Simulation summary

At the r²SCAN level, TaWN (space group P3m1) shows a Debye temperature from elastic constants of 242.0 K.